First-principles data

AlRu [Pm-3m, No. 221], point defect Re_Ru / DFT-PBEsol (remark: it's magnetic in only some functionals) / m_loc(Re defect), sign relative to the total moment of the cell 0.00 μB
AlNi [Pm-3m, No. 221], point defect Re_Al / DFT-PBEsol (remark: it's magnetic in only some functionals) / m_loc(Re defect), sign relative to the total moment of the cell 0.00 μB